Nb6MnSn (Pm-3, no. 200) / r2SCAN + spin-orbit coupling / μ₀M_spin: 0.09 T
Ti5Fe4Ni (P4/mmm, no. 123) / r2SCAN + spin-orbit coupling / μ₀M_spin: 0.12 T
PdCr2Se4 (Fd-3m, no. 227) / r2SCAN + spin-orbit coupling / μ₀M_spin: 0.42 T
MnAgZn2 (Fm-3m) / r2SCAN + spin-orbit coupling / μ₀M_spin: 0.77 T
CuNiGeS4 (Imma) / r2SCAN + spin-orbit coupling / μ₀M_spin: 0.10 T
Sc2Fe5C4 (Fmmm, no. 69) / r2SCAN + spin-orbit coupling / μ₀M_spin: 0.38 T
Li2EuHfF8 (I-4, no. 82) / r2SCAN + spin-orbit coupling / μ₀M_spin: 0.56 T
Co3Ni2Pd2 (C2/m, no. 12) / r2SCAN + spin-orbit coupling / μ₀M_spin: 1.10 T